According to r2SCAN+rVV10, SrLa5Te8 (I-4) has a mass density of 6.56 g/cm³, an energy relative to the most stable decomposition products of 1 meV atom⁻¹, a cohesive energy E_c of 4.98 eV per atom and a density of states at the Fermi level of 0.60 per eV per atom. According to r2SCAN, AlCo4Ru (C2/m, No. 12) has a mass density of 8.40 g/cm³, an energy relative to the most stable decomposition products of 142 meV atom⁻¹, a cohesive energy E_c of 4.88 eV per atom and a density of states at the Fermi level of 0.79 per eV per atom. According to r2SCAN, Mg4Nb2O9 (P-3c1, No. 165) has a mass density of 4.39 g/cm³, an energy relative to the most stable decomposition products of -16 meV atom⁻¹ and a cohesive energy E_c of 6.02 eV per atom. At the r2SCAN level, Nb13Ta3 (Amm2, No. 38) shows a mass density of 10.08 g/cm³, an energy relative to the most stable decomposition products of 0 meV atom⁻¹, a cohesive energy E_c of 6.72 eV per atom and a density of states at the Fermi level of 1.35 per eV per atom. At the r2SCAN level, F6Ga2Mn (C2/c, No. 15) shows a mass density of 3.83 g/cm³, an energy relative to the most stable decomposition products of 30 meV atom⁻¹ and a cohesive energy E_c of 4.23 eV per atom. According to r2SCAN+rVV10, Bi12LaRh4 (Im-3, No. 204) has a mass density of 11.00 g/cm³, an energy relative to the most stable decomposition products of 34 meV atom⁻¹, a cohesive energy E_c of 3.70 eV per atom and a density of states at the Fermi level of 0.56 per eV per atom. At the r2SCAN+rVV10 level, Ca(OH)Cl (P63mc) shows a mass density of 2.46 g/cm³, an energy relative to the most stable decomposition products of -65 meV atom⁻¹ and a cohesive energy E_c of 4.58 eV per atom. At the r2SCAN level, C3Hf2Mo2 (R-3m, No. 166) shows a mass density of 11.19 g/cm³, an energy relative to the most stable decomposition products of 42 meV atom⁻¹, a cohesive energy E_c of 7.32 eV per atom and a density of states at the Fermi level of 0.37 per eV per atom.